Computed values

With PET-OMat-S (machine-learned potential), we obtain for B4Mo3Pt (Pmmm, no. 47) (+1% axial strain in the [100] direction) a volume of 10.5 Å³/atom. Calculations on Al3ReSi2Zr3 (P-62m, no. 189) ([0001] axis strained by +3%, remaining dimensions unchanged) with vdW-DF3-opt2 yield a density of states within about 0.2 eV of the Fermi level of 0.564 states/eV per atom. With LDA+U, we obtain for C10H24Cu2N4O8 (P-1, no. 2) (under 2 GPa pressure) (remark: not the ground state) a magnetic moment of 0.04 μB/atom. Calculations on AlGaIn6N6Sb2 (Cm, no. 8) with r2SCAN meta-GGA yield a formation energy of -0.02 eV/atom. Calculations on AuNb8 (I4/mmm, no. 139) with DFT-LDA yield a density of states within about 0.2 eV of the Fermi level of 0.900 states/eV per atom. With vdW-DF-C09, we obtain for Ag2Li7Mg5Ni4 (Cm, no. 8) a density of states within about 0.4 eV of the Fermi level of 0.419 states/eV per atom. With r2SCAN meta-GGA, we obtain for CaCuRuSi2 (I-4m2, no. 119) (-1% (001) biaxial strain) a density of states within about 0.2 eV of the Fermi level of 0.519 states/eV per atom and a mean in-plane stress, positive in tension of -1.659 GPa. With DFT (PBEsol), we obtain for IrV (P4/mmm, no. 123) (cell parameters taken from VCu) an elastic Debye temperature of 414.8 K.